{"formula": "ReMo2PtTe8", "sg": "P2/m", "xc": "rev-vdW-DF2", "DOS within ~0.4 eV of E_F [states/eV per atom]": 0.837}
{"formula": "EuHg", "sg": "Pm-3m", "case": "starting from the orthorhombic Pnma phase", "xc": "r2SCAN", "remark": "doubtful", "DOS within ~0.4 eV of E_F [states/eV per atom]": 2.433}